With transition-state theory on rev-vdW-DF2//r2SCAN+rVV10 (no better than guessing on published processes), we obtain for the initial uptake of tetrakis(dimethylamido)zirconium after the inhibitor aniline (100 Pa; a layer with a one-molecule gap in each cell wherever it stays) on clean W(110) vs. amorphous SiO$_2$ with 4.1 OH/nm² (precursor pressure at the surface 10 Pa) (remark: this method missed its lab check on sticking probabilities; first steps on ideal surfaces, not a film's selectivity; one patch of a glass that a learned potential made; the slab has a lower form; this approach missed its lab check on selectivity; uptake on SiO2 may be too high; uptake on W(110) may be too high) a log10 of the uptake rate ratio of W(110) to SiO$_2$ at 150 °C of 0.0, a log10 of the uptake rate ratio of W(110) to SiO$_2$ at 250 °C of 0.0 and a log10 of the uptake rate ratio of W(110) to SiO$_2$ at 350 °C of 0.0.